DFT results

## Ac2CeRb3S6 (C2/m, No. 12)
r2SCAN+rVV10 shifted to the HSE06 gap results
refractive index along c* at a wavelength of 589 nm: 1.93
index of refraction for b-polarized light (589 nm): 2.02
real part of the refractive index for E ∥ a at 589 nm: 2.02